| Compound | Case | Theory | Remark | Result |
|---|---|---|---|---|
| the reaction CH3CCH* → CH2CCH* + H* on Si-terminated IrSi(011) (axes b < a < c) | - | harmonic transition-state theory on rev-vdW-DF2 | this method missed its lab check on barriers | lg(k_fwd/s⁻¹) at 200 °C 3.7; lg(k_fwd/s⁻¹) at 300 °C 5.3; lg(k_fwd/s⁻¹) at 400 °C 6.4; log10 of the reverse rate constant in s⁻¹ at 300 °C, per site at unit coverages 8.6; log10 of the reaction probability per gas-surface collision at 300 °C 0.0 |
| second intermediate in the aqueous cleavage of the Ge-O bond of GeCl2(OH)-OGeH3 (a cluster model of GeO2) by water | 3 further explicit waters, in pure water, associative path; at this point: adduct | B3LYP-D4/C-PCM | - | interatomic distance r(Ge-O) for the bond to the departing group 1.795 angstrom |
| gas-phase ion-pair formation e⁻ + ZrF4(NMe3) → ZrF4⁻ + NMe3⁺ + e⁻ | - | ωB97M-V//ωB97X-D3(BJ) | not checked against measurements | thermochemical reaction threshold ΔE(0 K) 8.34 eV |
| reaction AlCpI* → Al(Cp)* + I* on Al-terminated θ-CuAl2(001) | - | optB88-vdW//rev-vdW-DF2 | the same calculation in rev-vdW-DF2 missed its lab check; the saddle has no imaginary mode on a rigid slab | E_TS − E_IS, with the adsorbed reactant as initial state 0.31 eV |
| amorphous HfO2 with 6.7×10¹⁴ OH/cm² | (cyclopentadienyl)tris(dimethylamido)zirconium adsorbed, cell footprint 1.19 nm², gas pressure set to 10 Pa | transition-state theory on rev-vdW-DF2//r²SCAN+rVV10 | not checked against measurements; includes a rearrangement of the surface; one patch of a glass that a learned potential made | log10 of the equilibrium fractional coverage by the intact molecule at 250 °C, ignoring reactions -5.5 |
| polar orthorhombic Hf0.5Zr0.5O2 (space group 29) with cation-site Al at 6.25% and compensating O vacancies on 1.56% of the O sublattice | fully relaxed (zero stress), one Hf15Zr15Al2O63 SQS realization, single ferroelectric domain, Voigt axes 1 ∥ long lattice vector and 3 ∥ P counted from fluorite | r²SCAN+rVV10 | not checked against measurements | elastic constant C44 72 GPa; elastic constant C55 59 GPa; elastic constant C66 102 GPa |
| the gas-phase reaction BiH2(NHMe) → BiH2 + NHMe | - | a collision-limit estimate on ωB97M-V//PBE0-D3(BJ) | not checked against measurements | log10 k_∞ (s⁻¹), upper bound, 200 °C -2.0; log10 k_∞ (s⁻¹), upper bound, 300 °C 1.5; log10 k_∞ (s⁻¹), upper bound, 400 °C 3.9 |
| single Ni atom on freestanding pristine monolayer 1H-MoSe2 | at its adsorption site | r²SCAN+rVV10 | this method missed its lab check | atom-to-midplane distance of the sheet 2.57 angstrom |